DFT results

## CaZn2F6 (P-31m)
r2SCAN results
shear modulus: 32 GPa
Young's modulus: 84 GPa

## Bi2Sn2Te5 (P-3m1)
r2SCAN+rVV10 results
shear modulus: 22 GPa
Young's modulus: 55 GPa

## CuIr6Ta7 (P4/mmm)
r2SCAN results
shear modulus: 103 GPa
Young's modulus: 276 GPa

## alpha-tellurium dioxide
r2SCAN results
shear modulus: 20 GPa
Young's modulus: 52 GPa
observed: shear modulus 18.99 GPa (tetragonal, 298 K, Hill average from single-crystal constants, ultrasonic pulse), Young's modulus 45 GPa

## Cd3IrO6 (Ia-3)
r2SCAN results
shear modulus: 45 GPa
Young's modulus: 121 GPa

## OsRe3O8 (Immm)
r2SCAN results
shear modulus: 123.2 GPa
Young's modulus: 326 GPa

## STeZn2 (Cm)
r2SCAN results
shear modulus: 30 GPa
Young's modulus: 77 GPa

## Li2Ni5MnO8 (Immm)
r2SCAN+U results
shear modulus: 95 GPa
Young's modulus: 241 GPa